DFT results

Q: What does PBE0@PBE give for a (112̄0)-oriented YAlN₂ surface [#156] (film thickness 8.6 Å)?
A: The EA is 1.5 eV.

When BN (cubic, F-43m) is measured, the electron affinity is -0.3 eV.
Task: estimate the HSE06 result for a sheet of BN [Fmm2] (1 layer).
Answer: EA 1.0 eV

Task: estimate the revPBE+D3(BJ) result for the (11-20) surface of CdZnSe2 [R3m] (4.2 Å film).
Answer: EA 3.4 eV

Task: estimate the PBE0@PBE result for the (010) surface of InGaAl2N4 [Cm] (6.5 Å film).
Answer: EA 3.4 eV

Task: estimate the PBE+D3(BJ) result for a 2D sheet of ordered W₀.₅Mo₀.₅S₂ [#6] (2-layer stack) (remark: doubtful).
Answer: EA 4.2 eV

Task: estimate the HSE06@PBE result for a (110)-oriented beta-SiC surface (H-terminated 10.8 Å slab).
Answer: EA 2.9 eV

Q: What does HSE06@PBE give for the (11-20) surface of K2Be2AsP [P-6m2] (5.7 Å film)?
A: The EA is 2.2 eV.

Q: What does PBEsol give for a (0001)-oriented Si₃As₃N surface [#176] (film thickness 5.7 Å)?
A: The EA is 4.4 eV.

Task: estimate the PBE+D3(BJ) result for a sheet of ZnPS3 [C2/m] (3 layers).
Answer: EA 3.9 eV

Task: estimate the PBE result for a 2D sheet of MoSTe (remark: doubtful).
Answer: EA 4.8 eV

Q: What does LDA give for a sheet of GeCr2SiTe6 [R3] (2 layers)?
A: The EA is 4.9 eV.

Measurements on AlSb (cubic, F-43m) find an electron affinity of 3.6 eV.
Task: estimate the PBEsol result for a (112̄0)-oriented wurtzite AlSb surface [#186] (film thickness 10.9 Å).
Answer: EA 3.9 eV